At the DD-RSH-CAM level, Zn-site Li in Mg$_{2}$ZnS$_{3}$ in Cc (remark: further charges may be stable) shows a charge-state transition level (1+/1-) referenced to the VBM of 1.18 eV and a charge-state transition level (1+/1-) under the CBM of 3.87 eV.

At the r2SCAN+rVV10 with HSE06 band edges level, Ge-site Co in ordered HgGe$_{0.5}$Si$_{0.5}$As$_{2}$ in I$\bar{4}$ (remark: further charges may be stable) shows a no. of unpaired e⁻ (charge -1) of 2.

At the DFT-HSE06 level, a complex of As-site S and Ga-site B in zinc-blende GaAs in F$\bar{4}$3m (remark: shallow levels aren't counted) shows a maximum stable charge of 1 e and a minimum stable charge of 0 e.

At the DFT-r2SCAN level, the (010) surface of Tb3Pd7P4 in C2/m (ending in Tb3Pd7P4 over Tb3Pd7P4) shows a mean of the two principal surface stresses (tension positive) of 0.4 N/m.